Calculated properties

According to r2SCAN+rVV10, PRa5S3 (P2/m, #10) (orbitals: P Ra S) has a step in the vacuum level across a free layer of 0.00 eV and a net moment of a free layer of 0 μB per nm².